Bi2GdO4At [No. 123]
functional: r2SCAN shifted to the HSE06 gap
n∞: 2.57
high-frequency dielectric constant: 6.61
refractive index at 589 nm: 2.84
optical anisotropy Δn in the long-wavelength limit: 0.145
optical birefringence at 589 nm: 0.278
direct optical absorption onset E_onset at 1 μm⁻¹: 1.83 eV

NaCdInCl6 [P-31c]
functional: r2SCAN+rVV10 shifted to the HSE06 gap
n∞: 1.78
high-frequency dielectric constant: 3.16
refractive index at 589 nm: 1.81
optical anisotropy Δn in the long-wavelength limit: 0.017
optical birefringence at 589 nm: 0.018
V-number: 37

PbLu2Te4 (lead lutetium telluride) [No. 10]
functional: r2SCAN shifted to the HSE06 gap + SOC
n∞: 3.16
high-frequency dielectric constant: 9.99
refractive index at 589 nm: 3.81
optical anisotropy Δn in the long-wavelength limit: 0.109
optical birefringence at 589 nm: 0.211
direct optical absorption onset E_onset at 1 μm⁻¹: 1.54 eV

lead pyroarsenate (Pb2As2O7) [No. 12]
functional: r2SCAN shifted to the HSE06 gap
n∞: 1.94
high-frequency dielectric constant: 3.77
refractive index at 589 nm: 1.99
optical anisotropy Δn in the long-wavelength limit: 0.058
optical birefringence at 589 nm: 0.072
V-number: 24
expt.: Pb2As2O7 (phase not stated): refractive index = 2.03

Al(H2PO2)3 [C2/c]
functional: r2SCAN shifted to the HSE06 gap
n∞: 1.59
high-frequency dielectric constant: 2.52
refractive index at 589 nm: 1.60
optical anisotropy Δn in the long-wavelength limit: 0.023
optical birefringence at 589 nm: 0.024
V-number: 63

K2Ca2WO6 (potassium calcium tungsten oxide) [No. 12]
functional: r2SCAN shifted to the HSE06 gap
n∞: 1.83
high-frequency dielectric constant: 3.36
refractive index at 589 nm: 1.87
optical anisotropy Δn in the long-wavelength limit: 0.068
optical birefringence at 589 nm: 0.073
V-number: 29

Cu4HfS4 [I-42m]
functional: r2SCAN shifted to the HSE06 gap
n∞: 2.65
high-frequency dielectric constant: 7.04
refractive index at 589 nm: 2.85
optical anisotropy Δn in the long-wavelength limit: 0.027
optical birefringence at 589 nm: 0.028
V-number: 10

K2AgAuF6 [I4/mmm]
functional: r2SCAN shifted to the HSE06 gap
n∞: 2.67
high-frequency dielectric constant: 7.14
optical anisotropy Δn in the long-wavelength limit: 1.303
optical birefringence at 589 nm: 0.978
direct optical absorption onset E_onset at 1 μm⁻¹: 1.10 eV
calculated onset–gap separation (E_onset − E_gap): 0.14 eV

BaSc2F8 (barium scandium fluoride) [No. 12]
functional: r2SCAN shifted to the HSE06 gap
n∞: 1.59
high-frequency dielectric constant: 2.53
refractive index at 589 nm: 1.60
optical anisotropy Δn in the long-wavelength limit: 0.023
optical birefringence at 589 nm: 0.024
V-number: 82

Li4Dy3HoTe8 (lithium dysprosium holmium telluride) [No. 166]
functional: r2SCAN+rVV10 shifted to the HSE06 gap
n∞: 2.77
high-frequency dielectric constant: 7.70
refractive index at 589 nm: 3.17
optical anisotropy Δn in the long-wavelength limit: 0.136
optical birefringence at 589 nm: 0.270
direct optical absorption onset E_onset at 1 μm⁻¹: 2.79 eV

AgHfO(PO4) [C2/c]
functional: r2SCAN shifted to the HSE06 gap
n∞: 1.83
high-frequency dielectric constant: 3.34
refractive index at 589 nm: 1.85
optical anisotropy Δn in the long-wavelength limit: 0.101
optical birefringence at 589 nm: 0.109
V-number: 47

KLi2Bi [Pmmn]
functional: r2SCAN shifted to the HSE06 gap + SOC
n∞: 2.81
high-frequency dielectric constant: 7.89
refractive index at 589 nm: 3.42
optical anisotropy Δn in the long-wavelength limit: 0.058
optical birefringence at 589 nm: 0.330
direct optical absorption onset E_onset at 1 μm⁻¹: 0.74 eV

C17H16O [P21]
functional: r2SCAN+rVV10 shifted to the HSE06 gap
n∞: 1.82
high-frequency dielectric constant: 3.30
refractive index at 589 nm: 1.87
optical anisotropy Δn in the long-wavelength limit: 0.259
optical birefringence at 589 nm: 0.316
V-number: 19

strontium hexafluorophosphate (Sr(PF6)2) [No. 115]
functional: r2SCAN+rVV10 shifted to the HSE06 gap
n∞: 1.36
high-frequency dielectric constant: 1.86
refractive index at 589 nm: 1.37
optical anisotropy Δn in the long-wavelength limit: 0.002
optical birefringence at 589 nm: 0.002
V-number: 140

MgZnO2 [Pmc21]
functional: r2SCAN shifted to the HSE06 gap
n∞: 1.77
high-frequency dielectric constant: 3.12
refractive index at 589 nm: 1.80
optical anisotropy Δn in the long-wavelength limit: 0.012
optical birefringence at 589 nm: 0.014
V-number: 29

CsMoO8P2 [No. 14]
functional: r2SCAN+U shifted to the HSE06 gap
n∞: 1.75
high-frequency dielectric constant: 3.05
refractive index at 589 nm: 1.78
optical anisotropy Δn in the long-wavelength limit: 0.072
optical birefringence at 589 nm: 0.081
V-number: 29

Ag2InAlSe4 (silver indium aluminum selenide) [No. 82]
functional: r2SCAN+rVV10 shifted to the HSE06 gap
n∞: 2.57
high-frequency dielectric constant: 6.61
refractive index at 589 nm: 2.85
optical anisotropy Δn in the long-wavelength limit: 0.033
optical birefringence at 589 nm: 0.091
direct optical absorption onset E_onset at 1 μm⁻¹: 1.74 eV

GeCPH6Cl3 [No. 1]
functional: r2SCAN+rVV10 shifted to the HSE06 gap
n∞: 1.86
high-frequency dielectric constant: 3.47
refractive index at 589 nm: 1.92
optical anisotropy Δn in the long-wavelength limit: 0.075
optical birefringence at 589 nm: 0.088
V-number: 21

TbHoO2CN2 [No. 156]
functional: r2SCAN shifted to the HSE06 gap
n∞: 1.95
high-frequency dielectric constant: 3.81
refractive index at 589 nm: 1.99
optical anisotropy Δn in the long-wavelength limit: 0.322
optical birefringence at 589 nm: 0.352
V-number: 38

LiCa2Br5 (lithium calcium bromide) [No. 63]
functional: r2SCAN+rVV10 shifted to the HSE06 gap
n∞: 1.72
high-frequency dielectric constant: 2.95
refractive index at 589 nm: 1.75
optical anisotropy Δn in the long-wavelength limit: 0.013
optical birefringence at 589 nm: 0.013
V-number: 34

C19H14N4OS [No. 2]
functional: r2SCAN+rVV10 shifted to the HSE06 gap
n∞: 1.92
high-frequency dielectric constant: 3.69
refractive index at 589 nm: 2.04
optical anisotropy Δn in the long-wavelength limit: 0.522
optical birefringence at 589 nm: 0.654
V-number: 8.0

SrU2S5 (strontium uranium sulfide) [No. 14]
functional: r2SCAN shifted to the HSE06 gap
n∞: 2.84
high-frequency dielectric constant: 8.05
refractive index at 589 nm: 2.83
optical anisotropy Δn in the long-wavelength limit: 0.225
optical birefringence at 589 nm: 0.713
direct optical absorption onset E_onset at 1 μm⁻¹: 1.67 eV

V2O3(OH) [Pm]
functional: r2SCAN+U shifted to the HSE06 gap
n∞: 2.62
high-frequency dielectric constant: 6.84
refractive index at 589 nm: 3.63
optical anisotropy Δn in the long-wavelength limit: 0.130
optical birefringence at 589 nm: 0.576
direct optical absorption onset E_onset at 1 μm⁻¹: 1.89 eV

BaCoOsO6 (barium cobalt osmium oxide) [No. 149]
functional: r2SCAN+U shifted to the HSE06 gap
n∞: 2.45
high-frequency dielectric constant: 6.02
refractive index at 589 nm: 2.83
optical anisotropy Δn in the long-wavelength limit: 0.280
optical birefringence at 589 nm: 0.299
direct optical absorption onset E_onset at 1 μm⁻¹: 1.93 eV